GGA-PBEsol gives neutral O at an interstitial site (O_i) in TaCu2KSe4 in No. 6 (32-atom cell, from the pure elements) a ΔEf of -1.27 eV.
SevenNet-l3i5+D3(BJ) (machine-learned potential) gives Mg2SeI2 in P-3m1 a shear modulus (VRH average) of 9.83 GPa, a VRH-averaged elastic modulus E of 25.54 GPa, a C11 of 62.07 GPa, a C12 of 19.13 GPa, a C13 of 6.51 GPa and a C33 of 25.46 GPa.
rev-vdW-DF2 predicts that a neutral H interstitial in CaPt4Ag in F-43m (24-atom cell) has an electronic density of states near the Fermi level (within about 0.4 eV) of 0.538 states/eV per atom.
GGA-PBEsol gives a (110) film of MgCa4Sr (about 8 Å thick (on the ordered crystal's own axes), with Cd for the outermost Ca) a work function φ of 3.11 eV.
HSE predicts that a neutral N monovacancy (V_N) in CuBaN in No. 131 (24-atom cell) has a calculated highest occupied to lowest unoccupied eigenvalue gap of 0.000 eV.
N12 gives Ga3InSe3S in No. 160 a calculated max. energy gap near EF of 0.874 eV and a calculated highest occupied to lowest unoccupied eigenvalue gap of 0.874 eV.
HISS gives Ta-site Ir (Ir_Ta) (site 2 of 2) in Ta4SrO11 in No. 182 (1 in 8) a calculated highest occupied to lowest unoccupied eigenvalue gap of 3.115 eV, a total spin moment ms of the cell of 2 μ_B and a max. atomic spin moment ms of 1.060 μ_B.
HSE06+D3(BJ) gives As-site Ge (Ge_As) in As2O3 (arsenic trioxide) in No. 5 (1 in 12) a calculated max. energy gap near EF of 2.311 eV, a calculated highest occupied to lowest unoccupied eigenvalue gap of 1.921 eV, a total spin moment ms of the cell of 1 μ_B and a max. atomic spin moment ms of 0.145 μ_B. As measured, undoped As2O3 (phase not stated) has a band gap of 4.0 eV.
GGA-PBEsol predicts that the (110) surface of ScZrRu2 in Fm-3m (6.8 Å film) has a work function φ of 4.38 eV.
HSE gives ZnBaSi in No. 194 an electronic density of states near the Fermi level (within about 0.4 eV) of 0.174 states/eV per atom.
PET-MAD-S 1.6+D3(BJ) (machine-learned potential) predicts that In2Ag2TeSe3 in No. 5 has a polycrystalline transverse sound velocity of 1.382 km/s and a Debye temperature ΘD from the average sound velocity of 151.7 K.
DD-r2SCANH gives Ni-site Pt (Pt_Ni) in ilmenite nickel titanate (1 in 8) (remark: not the ground state) a calculated highest occupied to lowest unoccupied eigenvalue gap of 1.595 eV, a total spin moment ms of the cell of 14 μ_B and a max. atomic spin moment ms of 1.725 μ_B.
r²SCAN predicts that Zn-site Be (Be_Zn) in LiNbO3-type zinc metastannate (1 in 8) has an a of 5.224 angstrom, a cell parameter along the c axis of 14.11 angstrom, a mean dopant–neighbour distance over the 3 closest atoms of 1.621 angstrom and a relative change in mean atomic volume of -1.065 %.
r²SCAN gives a GaNiLa(11-20) slab in No. 194 (8.5 Å film) an average nearest-neighbour interatomic distance of 2.582 angstrom, a geometric slab thickness excluding atomic radii of 6.681 angstrom and a minimum nearest-neighbour distance of 2.357 angstrom.
rMS-RPBEl gives AlFe3Si2 in No. 123 an electronic density of states near the Fermi level (within about 0.4 eV) of 0.556 states/eV per atom.
SCAN+rVV10 gives InZn6SrBa in No. 156 (remark: doubtful: it includes the strain energy of another functional's geometry) a heat of formation of -0.23 eV atom⁻¹.
PBEsol+D3(BJ) predicts that Sn4GeS5Se5 in No. 8 (remark: doubtful) has a mh* (harmonic average over directions) of 0.649 m_e.
PET-OMat-S (machine-learned potential) gives a FeMn2Ge(110) slab in No. 216 (4.0 Å film) a surface energy σ of 1.88 J/m2.
MACE-MPA-0 (machine-learned potential) gives a Sn2Ge3S2Se3(010) slab in No. 8 (4.0 Å film) a surface energy σ of 0.09 J/m2.
N12 gives Pd-site Co (Co_Pd) (site 1 of 3) in AgPd3La4 in No. 25 (1 in 12) an electronic density of states near the Fermi level (within about 0.4 eV) of 0.989 states/eV per atom.
LDA gives a sheet of In2BiSbTe6 in No. 6 (1 layer) (remark: doubtful) a valence band maximum below the vacuum level of 5.19 eV.
HSE predicts that Co6Hf2B in No. 123 (remark: doubtful: the cells may be in different spin or electronic states, so their differences needn't come from the stated change) has an electronic density of states near the Fermi level (within about 0.4 eV) of 0.211 states/eV per atom, a spin polarisation in the vicinity of the Fermi level of -18.59 % and a max. atomic spin moment ms of 1.442 μ_B.
EAM (force field) gives PtPd2Co2Fe in No. 8 a shear modulus (VRH average) of 60.58 GPa, a VRH-averaged elastic modulus E of 164.9 GPa, a maximum zone-centre phonon frequency ω_max of the modelled cell of 276.3 cm^-1, a Poisson's ratio (Voigt–Reuss–Hill average) of 0.361, a polycrystalline P-wave velocity of 4.755 km/s and a polycrystalline transverse sound velocity of 2.217 km/s.
r²SCAN predicts that Ge-site Al (Al_Ge) (4-fold site) in a sheet of Ge2Te3 (25% Al) has an electronic density of states near the Fermi level (within about 0.4 eV) of 0.433 states/eV per atom.
PET-MAD-S 1.6 (machine-learned potential) gives N substituting for C (next to 2 Ge and 2 Sn) in SnGe5C2 in Cm (1 in 8) a ΔE_sub of -0.55 eV.
PBEsol+DMFT predicts that Ga5NiIr6 in No. 71 has a largest long-lived d-shell local moment in the paramagnetic state of 0.455 μ_B, a largest instantaneous d-shell magnetic moment of 1.033 μ_B and a quasiparticle mass enhancement 1/Z of 1.598.
HSE predicts that Ir-site vanadium in Cu3Au-type Ir3Ti (1 in 24) has an electronic density of states near the Fermi level (within about 0.4 eV) of 0.479 states/eV per atom.
PBEsol+DMFT predicts that GaCo2Fe in No. 225 has a largest long-lived d-shell local moment in the paramagnetic state of 2.581 μ_B and a largest instantaneous d-shell magnetic moment of 2.787 μ_B.
GGA-PBEsol predicts that Pt-site Rh (Rh_Pt) in AgPtF4 in No. 69 (1 in 4) has a ΔE_sub of -0.66 eV.
HSE predicts that an Au4HfSc(010) slab in No. 12 (8.8 Å film) has an electronic density of states near the Fermi level (within about 0.2 eV) of 0.333 states/eV per atom.
HISS predicts that a V2Nb4C3(10-10) slab in No. 157 (9.1 Å film) has an electronic density of states near the Fermi level (within about 0.2 eV) of 0.354 states/eV per atom.
r²SCAN predicts that Hg3Zn3Se4Te2 in No. 8 has an avg. distance from Hg to its 4 NNs of 2.727 angstrom and an avg. distance from Zn to its 4 NNs of 2.537 angstrom.